According to rev-vdW-DF2, B2NP (space group P-3m1) has a N(E) within ~0.2 eV of E_F of 0.286 states/eV per atom.
At the PBEsol level, AgLiNbO6Ta (space group R3) (keeping the NaLiTaNbO6 lattice) shows a conduction-band effective mass of 1.28 m_e.
At the LDA level, Ba2NbO6Ti (space group P4/mmm) (keeping the Pb2TiNbO6 lattice) shows a N(E) within ~0.2 eV of E_F of 0.181 states/eV per atom.
According to GFN1-xTB (tight binding), CoNi2Si6 (space group I4/mmm) (+0.5% biaxial strain in the (110) plane) (remark: doubtful: it relaxed to a cell whose proportions differ from the given one's by over 8%) has an average volume per atom of 14.6 Å³/atom.